First-principles data

Crystal & Space group & Functional & CBM effective mass [m_0] \\
\hline
B1 Ca2 Cl1 N2 & R$\bar{3}$m & r²SCAN & 0.47 \\
Cl1 Na1 O3 U1 & P2$_1$/m & r2SCAN+rVV10 & 9.80 \\